Calculated properties

Calculations on Al-substituted rutile TiO2 (8-f.u. supercell, 2 Al_Ti, 1 oxygen vacancy) (most stable of the arrangements considered, (100) epilayer, -1% equibiaxial strain, symmetry P1, directions of the ideal rutile lattice, one domain at 0 K, strain held constant) with LDA (remark: the same calculation in r2SCAN+rVV10 missed its lab check; undoped rutile TiO2 comes out much too soft) yield a relative permittivity normal to the film between −1 and +1 MV/cm of 33.2, a P_ind normal to the film (E = 1 MV/cm, stiffer sense) of 2.70 μC cm⁻² and a capacitive energy density at 1 MV/cm (E ⊥ film plane, stiffer bias direction) of 1.33 J/cm³.